Simulation summary

- LiScAuAl [F-43m], (110) surface, 9.0 Å film: r²SCAN ⟨dNN⟩ 2.679 angstrom, extent of the slab's atomic coordinates along the surface normal 9.738 angstrom, closest atom–atom distance 2.591 angstrom
- Ba2N3P(110) slab [Cmcm, orthorhombic], 10.9 Å thick: r²SCAN ⟨dNN⟩ 1.984 angstrom, extent of the slab's atomic coordinates along the surface normal 10.82 angstrom, closest atom–atom distance 1.590 angstrom
- Ag6Pd7(10-11) slab [R-3m, rhombohedral], 4.4 Å thick: r²SCAN ⟨dNN⟩ 2.677 angstrom, extent of the slab's atomic coordinates along the surface normal 3.550 angstrom, closest atom–atom distance 2.600 angstrom
- MoPt2(001) slab [Immm, orthorhombic], 8.3 Å thick: r²SCAN ⟨dNN⟩ 2.704 angstrom, extent of the slab's atomic coordinates along the surface normal 6.748 angstrom, closest atom–atom distance 2.681 angstrom